Computed values

Calculations on orthorhombic LiGeI3 (Imm2, #44) with r²SCAN+rVV10 yield a heat of formation of -0.70 eV per atom.
Calculations on anti-K2NiF4-type Sr4P2O with r²SCAN+rVV10 yield a heat of formation of -1.81 eV per atom.